DFT results

Ag diffusion along the coincidence interface of Ir(111) with Ti-terminated TiN(111), matched at 16:13 surface cells, rotated by 13.9°, TiN strained by 0.8% and 0.8% | DFT (PBEsol) (remark: the same calculation in r2SCAN missed its lab check; an idealized interface; metastable, as the host can rebuild around the defect) | E_m of the substitutional Ag–Ir vacancy pair along [1̄01]: 2.71 eV | E_m of the substitutional Ag–Ir vacancy pair along [12̄1]: 2.71 eV
silver volume diffusion in crystalline fcc iridium | RPBE (remark: the same calculation in r2SCAN missed its lab check) | energy barrier for migration of the pair formed by Ag on an Ir site and an Ir vacancy: 2.42 eV